Computed values

Crystal  Space group  Method  ΔHf [eV/atom]
La3Al  P4/mmm  DFT-PBE  -0.2